Simulation summary

With r2SCAN+rVV10, we obtain for the tetragonal (P42/nmc) phase of HfO2 doped with Lu on 6.25% of cation sites, with 1.56% of the O sites vacant for charge compensation (on a (111) polar-phase template at +2% epitaxial strain, in its own energetically favored orientation, one Hf30Lu2O63 quasirandom configuration) (remark: the tetragonal cell is distorted, and is tetragonal only on average) a mean Bader charge of Lu of 2.24 e, a mean Bader charge of Hf of 2.73 e and a mean Bader charge of O of -1.37 e.